Calculated properties

* a-SiO2 surface, OH coverage 4.1 nm⁻², etch step (*O)2SiF(OH) + HF(g) → (*O)2SiF2 + H2O(g) (HF replacing OH), 1.45 nm² cell, Si site starting with one 1.59 Å bond to F and 1.59, 1.61 and 1.63 Å bonds to O: HSE06-D3(BJ)//r2SCAN+rVV10 (remark: not checked against measurements; one patch of a glass that a learned potential made; one site of one small amorphous model; the reference surface relaxed to a lower form; the surface is metastable, as it has a lower form) adsorption energy E_ads prior to reaction, with negative values for exothermic adsorption -0.44 eV, E_rxn, isolated reactants to isolated products -0.16 eV, reaction energy before product desorption, relative to the separated reactants -0.45 eV, desorption energy of the volatile product 0.29 eV
* rhombohedral Be17Ta2 (R-3m), r2SCAN-optimized geometry: r2SCAN + Boltzmann transport with a constant mean free path (remark: not checked against measurements) transverse ordinary magnetoresistance Δρ/ρ_0 (three-axis mean, B × mean free path = 100 T·nm) 1.7 %, transverse ordinary magnetoresistance Δρ/ρ_0 (three-axis mean, B × mean free path = 1000 T·nm) 44 %, relative resistivity change from orbital motion in a longitudinal magnetic field, averaged over three axes at Bℓ = 100 T nm 1.1 %, relative resistivity change from orbital motion in a longitudinal magnetic field, averaged over three axes at Bℓ = 1000 T nm 35 %
* low-density amorphous InGaZnO4 (5.24 g/cm³), In atom (bonded to 5 O; to 6 O without the defect; 2.06 Å from the defect) at an O vacancy holding one H (charge -1; as H on metal; the missing O was bonded to 2 In and 2 Zn; nearest metals In at 1.7 Å, Zn at 1.8 Å, In at 2.1 Å, Zn at 2.3 Å and Ga at 3.4 Å): HSE06 on r2SCAN geometries (remark: such values missed their lab check, which had only other elements; a learned potential made the glass; it may ionize in a larger cell; metals trap two of the electrons, and in HSE06 such forms are almost never as stable as charge +1) ¹¹⁵In quadrupolar coupling constant C_Q -233 MHz
* uncovered TiN(100) vs. amorphous Si3N4 functionalized with NH2 at 4.3/nm² and NH at 4.3/nm², initial uptake of tricarbonyl(2,3-dimethylbutadiene)ruthenium after the inhibitor trimethoxy(propyl)silane (100 Pa; a layer with a one-molecule gap in each cell wherever it stays), p_precursor = 10 Pa: transition-state theory on rev-vdW-DF2//r2SCAN+rVV10 (no better than guessing on published processes) (remark: this method missed its lab check on sticking probabilities; first steps on ideal surfaces, not a film's selectivity; one patch of a glass that a learned potential made; the limits are for a further step that takes 1 s or no time; the slab has a lower form; this approach missed its lab check on selectivity) log₁₀ of uptake rate on TiN(100) over Si3N4 (lower limit, 150 °C) 15.7, log₁₀ of uptake rate on TiN(100) over Si3N4 (lower limit, 250 °C) 12.1, log₁₀ of uptake rate on TiN(100) over Si3N4 (lower limit, 350 °C) 9.7, upper limit of the base-10 logarithm of the uptake rate on TiN(100) relative to Si3N4 at 150 °C 17.1, upper limit of the base-10 logarithm of the uptake rate on TiN(100) relative to Si3N4 at 250 °C 13.4, upper limit of the base-10 logarithm of the uptake rate on TiN(100) relative to Si3N4 at 350 °C 10.9
* reaction Ru(tmm)(CO)3(g) + 4 (CH3)2NNH2(g) → Ru(s) + 4 CH3NCH2(g) + 4 HCN(g) + 3 CO(g) + 7 H2(g), tmm: trimethylenemethane: RPBE//rev-vdW-DF2 (remark: this method missed its lab check, putting depositions too far uphill) electronic reaction energy ΔE_r 7.78 eV, Gibbs free energy change at 200 °C for gaseous reactants and products each at 1 bar -3.34 eV, Gibbs free energy change at 300 °C for gaseous reactants and products each at 1 bar -5.21 eV, Gibbs free energy change at 400 °C for gaseous reactants and products each at 1 bar -7.10 eV
* 8-cation-layer α-Al2O3(01-12) slab (corundum, R-3c) in vacuum, hkl in the 4.8 × 4.8 × 13.0 Å cell setting, 2 H2O/24 Å² adsorbed on each face: one-shot HSE06 on r2SCAN+rVV10 orbitals and geometries (remark: not checked against measurements; sensitive to the arrangement of H; the k-mesh can miss a band edge) ionisation energy (mean of both faces) 7.57 eV, electron affinity averaged over both surfaces 0.70 eV, computed band gap (counting any surface states) 6.9 eV
* Al(C2H5)F* → AlF* + C2H5* on Al-terminated Al3Ti(110): rev-vdW-DF2 Al–C distance in the transition state, breaking bond 2.63 Å, absolute value of the transition-state imaginary frequency, frozen slab 44 cm-1, q_Bader(ads) at the TS -0.83 e, zero-point energy correction to the forward activation energy -0.01 eV
* Ga-Zn-O in the amorphous phase (Ga:Zn at. ratio 1:5), Zn atom (bonded to 4 O; 2.75 Å from the defect) at an O vacancy holding two H (charge +2; as one H on metal and a hydroxyl; the missing O was bonded to 4 Zn; nearest metals Zn at 2.1 Å, Zn at 2.2 Å, Zn at 2.3 Å, Zn at 2.8 Å and Zn at 3.7 Å): LAK on r2SCAN geometries (remark: such values missed their lab check; a learned potential made the glass) ⁶⁷Zn NQCC (C_Q) 23.4 MHz
* Al_Zr in a-Ru50Zr50, site-averaged: DFT-r2SCAN (remark: not checked against measurements; a learned potential made the glass; only 1 site gave a value; sites were chosen for an easy hop of the host's atom) energy gained on bringing a Zr vacancy from far away to a neighbouring site -0.01 eV, E_m (hop into adjacent Zr vacancy) 0.31 eV
* bcc W Σ7(321)[-111] symmetric tilt GB with B solute, interstitial impurity, 2.66 impurity atoms per nm²: r2SCAN + Landauer transport (remark: this method missed its lab check on pure metals' clean boundaries; the solute changed the boundary's structure; may not be converged) impurity-induced excess boundary resistance (resistance × area) 0.17 fΩ m², specific resistance 1.34 fΩ m², 1 − T̄ (T̄ = mean electron transmission probability) 52.7 %, areal Landauer conductance 0.3920 ×10¹⁵ S/m²
* the gas-phase dissociative electron attachment e⁻ + GaMeI2 → GaMeI⁻ + I: r2SCAN-D4//ωB97X-D3(BJ) (remark: not checked against measurements) thermodynamic threshold energy at 0 K 1.10 eV
* rhombohedral lanthanum molybdenum sulfide (LaMo6S8) (R-3), r2SCAN-optimized geometry: LAK Fermi velocity averaged over the Fermi surface 1.57 ×10⁵ m/s
* single Pd atom on freestanding graphene with a four-atom vacancy (one C atom and its three neighbours missing), as adsorbed, periodic sheet model with 68 atoms: r2SCAN+rVV10 work function Φ from the vacuum level on the atom's side 4.49 eV
* SiH3SiH adsorbed on the Si-terminated (112) surface of tetragonal WSi2: RPBE//rev-vdW-DF2 (remark: the same calculation in rev-vdW-DF2 missed its lab check) formation energy relative to SiH4(g) and H2(g) -0.22 eV
* ZnEt2 adsorbed on bare C54-TiSi2(001), non-dissociative adsorption, θ = 0.64 nm⁻²: r2SCAN+rVV10 (remark: the thin slab distorts; the surface is metastable, as it has a lower form) Bader charge on the adsorbate (net, positive for electron loss) -0.46 e, adsorbate-induced work function change -0.13 eV
* hydroxylated m-ZrO2(-111) at a bridging OH coverage of 4.5 nm⁻², Xe atom (no bond to the surface) of reacted XeF2 (split into Xe (with no bond to the surface) and 2 × F (on Zr)), surface concentration Γ = 0.75 nm⁻²: HSE06 ΔSCF on r2SCAN+rVV10 geometries (remark: its lab check passed, but had no case like this; other products may be lower) Xe 3d5/2 XPS peak position on a binding-energy scale zeroed at the adsorbate-free surface's vacuum level and calibrated with one measured line 675.07 eV